DFT results

Mo1 Ta1 W2 (C2/c), (001) face, 9.0-Å-thick slab
functional: WC
remark: doubtful: it includes the strain energy of another functional's geometry
surface energy: 3.34 J/m2